Calculations on Br3 F1 Na4 in Pm-3m with PET-MAD-S 1.6 (machine-learned potential) (remark: doubtful: the cell and its end members may not have kept one structure) yield a mixing enthalpy with respect to Fm-3m NaF and Fm-3m NaBr of 138.5 meV atom⁻¹.